Calculated properties

Calculations on the etch step H(g) → H (on its neighbour Si), with the surface's Ge-Si parted (the first reaction of H• near the Ge-Si back bond of (*Si)2GeH2; once the site has reacted with 1 H2) on Si0.5Ge0.5(100)-(2×1), with one H on each dimer atom (near the site: one Si atom starts bonded to Si at 2.36, Ge at 2.38, Ge at 2.39, Ge at 2.40 Å, 1.22 nm² cell) with r2SCAN+rVV10 (remark: one random arrangement of the alloy) yield a bond length of the newly formed Si–H bond in the product state of 1.51 Å.